Computed values

1. NaScRuH₆ (#216): PBEsol harmonic mean of the directional hole effective masses 5.338 m0, polycrystalline shear modulus in the Voigt-Reuss-Hill approximation 52.03 GPa, modulus of elasticity (Hill average) 127.6 GPa, second-order elastic constant C11 151.7 GPa, second-order elastic constant C12 40.72 GPa
2. BeAlSiPN2 (Cc): PBEsol harmonic mean of the directional hole effective masses 0.840 m0, polycrystalline shear modulus in the Voigt-Reuss-Hill approximation 98.52 GPa, modulus of elasticity (Hill average) 245.8 GPa, highest Gamma-point phonon wavenumber of the calculated cell 754.4 cm-1, mixing energy relative to BeAlSiN₃ and BeAlSiP₃ in the Cc structure 185.0 meV per atom, Poisson's ratio (Hill) 0.247
3. Be₂Si₂As₃P (#5): SOGGA harmonic mean of the directional hole effective masses 0.252 m0
4. BiCuO₂ (#194): HLE16 harmonic mean of the directional hole effective masses 1.706 m0
5. KNaBaSn (F-43m): PBEsol harmonic mean of the directional hole effective masses 0.469 m0, polycrystalline shear modulus in the Voigt-Reuss-Hill approximation 10.59 GPa, modulus of elasticity (Hill average) 26.86 GPa, second-order elastic constant C11 30.72 GPa, second-order elastic constant C12 13.59 GPa
6. Sb8Te3S9 (Pm): r2SCAN+D3(BJ) harmonic mean of the directional hole effective masses 0.699 m0, highest Gamma-point phonon wavenumber of the calculated cell 332.0 cm-1, mixing energy relative to Sb₂S₃ and Sb₂Te₃ in the Pnma structure 21.58 meV per atom
7. SrV2O6 (C2/m): LDA (remark: doubtful) harmonic mean of the directional hole effective masses 6.606 m0
8. SrCa₅Te₆ (#12): v2-sregTM harmonic mean of the directional hole effective masses 0.360 m0
9. Ga₃BP₄ (#25): LDA harmonic mean of the directional hole effective masses 0.229 m0
10. Ca2SnSe2S (Imm2): rSCAN harmonic mean of the directional hole effective masses 0.263 m0
11. LiInO₂ (#122): r2SCAN harmonic mean of the directional hole effective masses 0.930 m0
12. In2Ga2P3Sb (Cmm2): r2SCAN+rVV10 harmonic mean of the directional hole effective masses 0.126 m0
13. CsRbNaIrCl₆ (#216): r2SCAN harmonic mean of the directional hole effective masses 2.582 m0, highest Gamma-point phonon wavenumber of the calculated cell 333.6 cm-1
14. Mg₄GeSe₃S₂ (#8): HISS harmonic mean of the directional hole effective masses 0.183 m0, highest Gamma-point phonon wavenumber of the calculated cell 268.1 cm-1, mixing energy relative to Mg₄GeS₅ and Mg₄GeSe₅ in the I4 structure 10.57 meV per atom
15. Bi₂OSe₂ (#36): PBEsol harmonic mean of the directional hole effective masses 0.623 m0, polycrystalline shear modulus in the Voigt-Reuss-Hill approximation 21.51 GPa, modulus of elasticity (Hill average) 55.75 GPa, Poisson's ratio (Hill) 0.296, longitudinal sound speed in the polycrystalline material 3.006 km s⁻¹
16. MgBeSnPbP₂As₂ (#1): HSE06 harmonic mean of the directional hole effective masses 0.188 m0, mixing energy relative to MgBeSn₂P₂As₂ and MgBePb₂P₂As₂ in the P1 structure -4.859 meV per atom